DFT results

Task: estimate the HSE06-D3(BJ)//r²SCAN+rVV10 result for the reaction C2H5* → C2H5(g) (desorption of a radical) at a surface In atom on otherwise pristine InP(001)-2×4 in the mixed-dimer model (adjacent to a bare phosphorus site, in-plane cell area 2.77 nm²) (remark: not checked against measurements).
Answer: desorption energy 0.96 eV